Simulation summary

N2BrCl (space group C2/c); r2SCAN+rVV10; formation energy per atom -0.1 eV per atom